Computed values

- ZrNiSb in No. 62: r2SCAN mean Ni 2p3/2 core-level shift due to screening -0.05 eV